Simulation summary

Within r2SCAN, a V_{Sc}^{0} center (11-fold site) in monoclinic Sc4N2Se3 (C2/m) (27-atom host supercell) is found to have a largest spin moment on one atom of 0.653 μB.
Cu4MnTe4 (I-42m) was studied in HSE06, where its largest spin moment on one atom equals 4.222 μB.